Computed values

NaLuS2 (R-3m), -3% (0001) biaxial strain by OFR2 -> energy relative to the unstrained cell 17.68 meV/atom, mean in-plane stress, positive in tension -4.373 GPa
ordered PbSe0.25Te0.75 (Cmmm) by PET-MAD-S 1.6 (machine-learned potential) -> volume 34 Å³ per atom
CdGeP2 chalcopyrite by MACE-MPA-0 (machine-learned potential) -> lowest optical phonon at the zone centre (negative if imaginary) 56.41 cm⁻¹
IrPdCuAl (F-43m), -1% uniaxial strain along [110] by DFT (PBEsol) -> density of states within about 0.2 eV of the Fermi level 0.374 states/eV per atom, mean Fermi velocity 5.437 10⁵ m/s, energy relative to the unstrained cell 0.830 meV/atom, uniaxial stress, positive in tension -2.044 GPa
Ag2CdSnSe4 (I-42m) by PET-OMat-S (machine-learned potential) -> lowest optical phonon at the zone centre (negative if imaginary) 24.37 cm⁻¹
Sn5SeTe4 (R-3m) by r2SCAN meta-GGA -> formation energy -0.3 eV per atom
LaAg (Cmcm) by r2SCAN meta-GGA -> lowest optical phonon at the zone centre (negative if imaginary) 60.41 cm⁻¹
ordered Sn0.2Si0.8 (C2/m) by r2SCAN meta-GGA -> volume 23 Å³ per atom